| Formula | Space group | Theory | Remark | ΔEf [eV per atom] |
|---|---|---|---|---|
| monoclinic CdCl3Li | C2/m | r²SCAN+rVV10 | doubtful: it includes the strain energy of another functional's geometry | -1.58 |
| tetragonal As3Ga2In4N3 | P-4m2 | r²SCAN | - | -0.08 |